| Crystal | System | Method | Remark | Result |
|---|---|---|---|---|
| isolated slab with 8 metal-atom layers built from bulk ferroelectric Pca21 Hf₀.₅Zr₀.₅O₂ in the (011) orientation | polar axis c, Hf and Zr in alternate planes, with 1 × (O replaced by N on the positive face and O replaced by F on the negative face) per 37 Å² cell | HSE06 on r²SCAN+rVV10 geometries | this method missed its lab check; the k-mesh can miss a band edge | ionisation energy (from the bulk band edge, polarization's positive face) 7.09 eV; ionisation energy (from the bulk band edge, polarization's negative face) 7.22 eV |
| vacuum-separated HfO₂ (001) slab containing 6 cation planes and constructed from the tetragonal structure (space group P42/nmc) | 3.6 × 3.6 × 5.2 Å cell setting, -3% equibiaxial strain, adsorbate-free | one-shot HSE06 on r²SCAN+rVV10 orbitals and geometries | this method missed its lab check; the k-mesh can miss a band edge | ionisation energy (from the bulk band edge, mean of both faces) 9.00 eV |
| unsupported (001) nanosheet comprising 6 cationic layers of m-ZrO₂ (P21/c) | HCl uptake: 2 per 27 Å² per face | r²SCAN+rVV10 | not checked against measurements; sensitive to the arrangement of H; the k-mesh can miss a band edge | ionisation energy (mean of both faces) 8.16 eV; electron affinity (mean of both faces) 4.72 eV; calculated band gap (counting any surface states) 3.4 eV |
| I41/amd TiO₂ (anatase) as a freestanding (112) slab 6 cation layers thick | 29 Å² surface cell, 1 × (one O swapped for 2 F) on each of the top and bottom faces | HSE06 on r²SCAN+rVV10 geometries | not checked against measurements; the k-mesh can miss a band edge | ionisation energy (mean of both faces) 9.56 eV; electron affinity (mean of both faces) 5.65 eV; calculated band gap (counting any surface states) 3.9 eV |